Computed values

When Ca2YAu3 (C2/m) is calculated with mBEEF, the density of states N(E) averaged over approximately E_F ± 0.4 eV is 0.574 states/eV per atom.

When Ta3Se4 (P63/m) is calculated with GGA-PBEsol, the density of states N(E) averaged over approximately E_F ± 0.4 eV is 0.362 states/eV per atom, the Hill shear modulus is 52.09 GPa, the Young's modulus (Voigt–Reuss–Hill average) is 131.0 GPa, the elastic modulus C11 is 129.6 GPa, the elastic modulus C12 is 43.82 GPa and the elastic modulus C13 is 77.19 GPa.

When LaMn2BSi2 (P4/mmm) is calculated with MVS (remark: doubtful: the result may owe much to the strain of another method's geometry), the density of states N(E) averaged over approximately E_F ± 0.4 eV is 0.427 states/eV per atom, the spin polarisation near the Fermi level is -21.70 % and the maximum local spin moment is 2.716 Bohr magnetons.

We ran HSE06 on Y4ScSe7 (Cm) and found that its density of states N(E) averaged over approximately E_F ± 0.4 eV is 0.145 states/eV per atom.